First-principles data

BEEF-vdW predicts that Cu2In [R3m] has an energy of formation of 0.21 eV per atom. In experiments on Cu2In (η, P63/mmc), the formation enthalpy is -0.0829 eV/atom.
PET-OMat-S (machine-learned potential) predicts that AgInSe2 [Pmn21] has an energy of formation of -0.37 eV per atom. Experimentally, AgInSe2 (I-42d) has a formation enthalpy of -241.8 kJ/mol.
DFT-r2SCAN predicts that BAl6P6As [R3m, #160] has an energy of formation of -0.55 eV per atom.
PET-OMat-S (machine-learned potential) gives Al2Pt4TiY [P-6m2, #187] an energy of formation of -1.06 eV per atom.
DFT-r2SCAN gives SnCsSe3 [P-1, #2] an energy of formation of -0.82 eV per atom.
PET-MAD-S 1.6 (machine-learned potential) predicts that TiRu2Nb [Fm-3m, #225] has an energy of formation of -0.56 eV per atom.
AM05 predicts that LaLiNCl [R3m, #160] has an energy of formation of -1.60 eV per atom.
PBEsol+SOC gives PtSrP [P63/mmc, #194] an energy of formation of -1.09 eV per atom.
DFT-r2SCAN gives Li2GeSe3 [Imm2, #44] an energy of formation of -0.89 eV per atom.
MACE-MPA-0 (machine-learned potential) gives NiNb2 [I4/mcm, #140] an energy of formation of -0.18 eV per atom.
r2SCAN+rVV10 gives Ni6ZrHf2Mg3 [Immm, #71] an energy of formation of -0.31 eV per atom.
optB88-vdW predicts that Hg4CdSeS2Te2 [Cm, #8] has an energy of formation of -0.33 eV per atom.
SevenNet-0 (machine-learned potential) predicts that Pt2YLa [Amm2, #38] has an energy of formation of -1.21 eV per atom.
DFT-HSE06 gives HfBi2MgO6 [R3, #146] an energy of formation of -2.16 eV per atom.
PET-OMAD-S (machine-learned potential) predicts that Zn2AuSc [Fm-3m, #225] has an energy of formation of -0.50 eV per atom.
r2SCAN+D3(BJ) gives InB3Sb2As2 [Amm2, #38] (remark: doubtful: it includes the strain energy of another functional's geometry) an energy of formation of 0.37 eV per atom.
DFT (LDA) predicts that MnSn2 (manganese distannide) [P4/mmm, #123] (remark: not the ground state) has an energy of formation of 0.28 eV per atom. Experiment gives MnSn2 (tetragonal, I4/mcm) a formation enthalpy of -27.4 kJ/mol, or -0.0947 eV/atom (298 K).
SevenNet-0+D3(BJ) (machine-learned potential) predicts that SnLi4SiS6 [Cm, #8] has an energy of formation of -1.09 eV per atom.
DFT-r2SCAN gives Ga5PAs3Sb [R3m, #160] an energy of formation of -0.39 eV per atom.
DFT-PBEsol gives CuAuMg2 [P4/mmm, #123] an energy of formation of -0.33 eV per atom.
PET-MAD-S 1.6 (machine-learned potential) gives InCsSe2 [C2/c, #15] an energy of formation of -1.13 eV per atom.
BEEF-vdW predicts that Al5NAs4 [R3m] has an energy of formation of -0.40 eV per atom.
DFT (LDA) gives MgSiO3 (magnesium metasilicate) [Ibam, #72] (remark: doubtful: it includes the strain energy of another functional's geometry) an energy of formation of -3.09 eV per atom. In the lab, MgSiO3 (phase not stated) shows a formation enthalpy of -369.89 kcal/mol (298.15 K).
DFT-r2SCAN gives Ta3C2 [R-3c] an energy of formation of -0.69 eV per atom.
DFT-HSE06 predicts that Ga2ZnAuLa [I-4m2, #119] has an energy of formation of -0.67 eV per atom.
DFT-HSE06 predicts that InAg2Au [I4/mmm, #139] has an energy of formation of -0.13 eV per atom.
PET-OMat-S (machine-learned potential) gives Ru5Ge [P-3m1, #164] an energy of formation of 0.24 eV per atom.
DFT-r2SCAN predicts that PtSr2O4 [Cmmm, #65] has an energy of formation of -2.06 eV per atom.
DFT-PBEsol gives AuMo2C [R-3m, #166] an energy of formation of -0.03 eV per atom.
SevenNet-0 (machine-learned potential) predicts that Al4MoNbTi2 [Pmmm, #47] (remark: doubtful: it relaxed to a cell whose proportions differ from the given one's by over 8%) has an energy of formation of -0.41 eV per atom.
DFT (LDA) predicts that PbPdF6 [R-3m, #166] has an energy of formation of -1.96 eV per atom.
AM05 predicts that GaCuY2 [P4/mmm, #123] (remark: doubtful: it includes the strain energy of another functional's geometry) has an energy of formation of -0.41 eV per atom.